Simulation summary

Task: estimate the r²SCAN result for W on an interfacial Si site (coincidence interface, Si-terminated CoSi2(111) / Ru(0001)) (energetically most stable site, one solute per 0.86 nm², matched 7:13 in surface cells, 5.2° rotated, Ru at 2% and 2% strain) (remark: an idealized interface, with no sites tried inside the Ru).
Answer: nearest Co neighbour distance from the W solute 2.32 Å, nearest Si neighbour distance from the W solute 2.65 Å, Bader charge of the W solute 0.86 e and Voronoi polyhedral volume of the W solute atom 14.1 Å³